First-principles data

TmTaIr6 in P4/mmm, no. 123 was studied in r2SCAN, where its calculated density equals 20.31 g/cc, its E_compound − E_competing phases equals 41 meV atom⁻¹ and its total DOS at the Fermi energy equals 0.70 per eV per atom.
Within r2SCAN, Ge3VO8 in Cmmm, no. 65 is found to have a computed electronic band gap of 1.15 eV.
La2SbAsTe in P4/nmm was studied in r2SCAN, where its calculated density equals 6.34 g/cc, its E_compound − E_competing phases equals 75 meV atom⁻¹, its atomisation energy per atom equals 4.66 eV/atom and its total DOS at the Fermi energy equals 0.187 per eV per atom.
Measurements on Mn2TiO4 (tetragonal, P4122) find a formation enthalpy of -1750 kJ/mol (298 K). Mn2TiO4 in I-42d, no. 122 was studied in r²SCAN+U, where its ΔHf equals -2.53 eV/atom.